Calculated properties

| compound | case | theory | remark | transition-state energy relative to the separated reactants [eV] | E<sub>TS</sub> − E<sub>IS</sub>, with the adsorbed state as initial state (IS) [eV] | TS energy on the inhibited surface relative to that on the uninhibited surface, each at its best site [eV] |
|---|---|---|---|---|---|---|
| amorphous SiO2 with 4.1 OH per nm² | reaction O-H* + Mo(PhEt)2 → O-Mo(PhEt)(PhEt·H)* (Mo(PhEt)2 = bis(ethylbenzene)molybdenum) at a full inhibitor layer of (dimethylamino)trimethylsilane (bound by SiMe3(NMe2) + H* → SiC3H9* + C2H7N; 2.8 per nm²), 1.45 nm² cell | rev-vdW-DF2//r²SCAN+rVV10 | not checked against measurements; a spectator ligand has slipped on or left its metal; an unconfirmed saddle; one patch of a glass that a learned potential made; the slab has a lower form | 3.02 | 3.64 | 3.07 |